Calculated properties

## N2PS3Sc6 (C2/m, No. 12)
r²SCAN results
interband ε2 (3 eV): 4.6
interband ε2 (5 eV): 8.0

## intermetallic Mg2ZnInGa (P21/m, No. 11)
r²SCAN results
interband ε2 (0.5 eV): 76
interband ε2 (0.75 eV): 64
interband ε2 (1 eV): 68
interband ε2 (1.25 eV): 56
interband ε2 (1.5 eV): 45
interband ε2 (2 eV): 29

## Ge3SSc5 (P63/mcm, No. 193)
r²SCAN results
interband ε2 (3 eV): 14
interband ε2 (5 eV): 9.5

## intermetallic Ru2RhGa3 (P4/mmm, No. 123)
r²SCAN results
interband ε2 (3 eV): 13
interband ε2 (5 eV): 5.6